Simulation summary

## PdV₂BaO₈ (space group P3̄, #147), -1% equibiaxial strain in (112̄0)
r²SCAN results
remark: without LO-TO splitting
highest phonon wavenumber at q = 0 (without LO–TO splitting): 947 cm^-1

## Cl3F (space group Cmc21), at 6 GPa
PET-OMAD-S+D3(BJ) (machine-learned potential) results
remark: without LO-TO splitting
highest phonon wavenumber at q = 0 (without LO–TO splitting): 464 cm^-1

## Ag₂RbFrTe₂ (space group P3̄m1, #164), pressurized to 4.5 GPa
PBEsol results
remark: without LO-TO splitting
highest phonon wavenumber at q = 0 (without LO–TO splitting): 168 cm^-1

## TiCu₂Ru (space group F4̄3m, #216)
HSE06 results
remark: without LO-TO splitting
highest phonon wavenumber at q = 0 (without LO–TO splitting): 233 cm^-1

## HgCs₂IBr₃ (space group Immm, #71)
PET-MAD-S 1.6 (machine-learned potential) results
remark: without LO-TO splitting
highest phonon wavenumber at q = 0 (without LO–TO splitting): 129 cm^-1

## ScGa2Al2N5 (space group R3m)
r²SCAN results
remark: without LO-TO splitting
highest phonon wavenumber at q = 0 (without LO–TO splitting): 806 cm^-1

## CdMg₄O₅ (space group I4/m, #87)
PET-MAD-S 1.6 (machine-learned potential) results
remark: without LO-TO splitting
highest phonon wavenumber at q = 0 (without LO–TO splitting): 585 cm^-1

## MgNaAsO₄ (space group I4̄, #82), pressurized to 20 GPa
optB88-vdW results
remark: without LO-TO splitting
highest phonon wavenumber at q = 0 (without LO–TO splitting): 802 cm^-1

## Pb₃SnIr₂ (space group Pn3̄m, #224), [001], [110] shear strain component = +4.5%
r²SCAN results
remark: doubtful: the k-mesh, or the interpolation on it, may be too coarse; without LO-TO splitting
highest phonon wavenumber at q = 0 (without LO–TO splitting): 141 cm^-1

## HgLi₂SiS₃Se (space group Cm, #8)
r2SCAN+D3(BJ)-ATM results
remark: without LO-TO splitting
highest phonon wavenumber at q = 0 (without LO–TO splitting): 528 cm^-1

## CrB-type niobium monoboride, +1.6% equibiaxial strain in (001), other strain components zero
r²SCAN results
remark: without LO-TO splitting
highest phonon wavenumber at q = 0 (without LO–TO splitting): 603 cm^-1

## FeV₃ (space group Pm3̄n, #223), -2.25% equibiaxial strain in (001)
PBEsol results
remark: without LO-TO splitting
highest phonon wavenumber at q = 0 (without LO–TO splitting): 384 cm^-1

## GaZn₃AlSe₆ (space group R3m, #160), at the lattice parameters of ScZn₃GaSe₆
PET-OMAD-S+D3(BJ) (machine-learned potential) results
remark: without LO-TO splitting
highest phonon wavenumber at q = 0 (without LO–TO splitting): 351 cm^-1

## BiTe₃ (space group P4/mmm, #123)
PBEsol results
remark: without LO-TO splitting
highest phonon wavenumber at q = 0 (without LO–TO splitting): 142 cm^-1

## Zn₂Ba₃P₄ (space group C2/m, #12)
PET-MAD-S 1.6 (machine-learned potential) results
remark: without LO-TO splitting
highest phonon wavenumber at q = 0 (without LO–TO splitting): 393 cm^-1

## PbHgCu₂S₄ (space group I4̄2m, #121), +2% equibiaxial strain in (001)
HSE06 results
remark: without LO-TO splitting
highest phonon wavenumber at q = 0 (without LO–TO splitting): 311 cm^-1